wurtzite gallium mononitride, Li_Ga-Al_Ga complex, charge 0, spin 1, about C1 symmetry, nucleus: Li with 4 N at 1.92 to 2.32 Å, part of the defect, 2.27 Å from the atom with the most spin by DD-PBE0 on HSE06 geometries → isotropic ⁷Li hyperfine coupling a -7.91 MHz, axial ⁷Li hyperfine coupling b (A∥ = a + 2b) -1.33 MHz, quadrupole coupling eQVzz/h of ⁷Li 0.41 MHz, net spin on the atom (in its Voronoi cell) 0.053 electrons
β-gallium sesquioxide, Si_Ga-Li_Ga complex, charge +1, spin 1, on the Ga site with 4 O at a mean 1.84 Å and the Ga site with 4 O at a mean 1.84 Å, about C1 symmetry, nucleus: Li with 4 O at 1.84 to 1.97 Å, part of the defect, 1.97 Å from the atom with the most spin by hybrid DFT (HSE06) → isotropic ⁷Li hyperfine coupling a -2.84 MHz, axial ⁷Li hyperfine coupling b (A∥ = a + 2b) -1.53 MHz, quadrupole coupling eQVzz/h of ⁷Li -0.14 MHz, net spin on the atom (in its Voronoi cell) -0.004 electrons, net s spin on the atom (in its PAW sphere) -0.001 electrons, net p spin on the atom (in its PAW sphere) -0.002 electrons
α-quartz silicon(IV) oxide, Li_i-Ga_Si complex, charge -1, spin 1/2, about C1 symmetry, nucleus: Li with 4 O at 1.80 to 2.05 Å and 1 Si at 2.63 Å, part of the defect, 2.74 Å from the atom with the most spin by r2SCAN on HSE06 geometries (remark: this charge is never the stable one) → isotropic ⁷Li hyperfine coupling a 1.57 MHz, axial ⁷Li hyperfine coupling b (A∥ = a + 2b) 0.87 MHz, quadrupole coupling eQVzz/h of ⁷Li -0.21 MHz, net spin on the atom (in its Voronoi cell) 0.005 electrons
cubic diamond (carbon), Li_C, charge 0, spin 3/2, about C3v symmetry, nucleus: Li with 4 C at 1.74 to 1.78 Å, part of the defect, 1.74 Å from the atom with the most spin by DD-PBE0 on HSE06 geometries → isotropic ⁷Li hyperfine coupling a -4.97 MHz, axial ⁷Li hyperfine coupling b (A∥ = a + 2b) 0.60 MHz, quadrupole coupling eQVzz/h of ⁷Li 0.00 MHz, net spin on the atom (in its Voronoi cell) 0.313 electrons
B4 zinc monoxide, Li_Zn-Ag_Zn complex, charge 0, spin 1, about Cs symmetry, nucleus: Li with 4 O at 1.94 to 2.05 Å, part of the defect, 3.36 Å from the atom with the most spin by r2SCAN on HSE06 geometries → isotropic ⁷Li hyperfine coupling a -0.74 MHz, axial ⁷Li hyperfine coupling b (A∥ = a + 2b) 0.79 MHz, quadrupole coupling eQVzz/h of ⁷Li -0.10 MHz, net spin on the atom (in its Voronoi cell) -0.001 electrons
diamond cubic elemental silicon (space group No. 227), Li_i-Pt_Si complex, charge -1, spin 1, about Cs symmetry, nucleus: Li with 1 Pt at 2.45 Å and 9 Si at 2.45 to 2.77 Å, part of the defect, 2.45 Å from the atom with the most spin by r2SCAN on HSE06 geometries (remark: the ground state is unsure; sensitive to the k-mesh) → isotropic ⁷Li hyperfine coupling a 2.03 MHz, axial ⁷Li hyperfine coupling b (A∥ = a + 2b) 0.40 MHz, quadrupole coupling eQVzz/h of ⁷Li 0.17 MHz, net spin on the atom (in its Voronoi cell) 0.035 electrons